compound & symmetry & system & theory & length of lattice vector a [angstrom] & unit cell dimension c [angstrom] & mean dopant-site bond length (CN = 6) [angstrom] & change in cell volume per atom [%] \\
\hline
ScSe (scandium monoselenide) & #187 & I-on-Se substitution, substitution level 1/18 & DFT-r2SCAN & 3.677 & 3.571 & 2.916 & 1.271 \\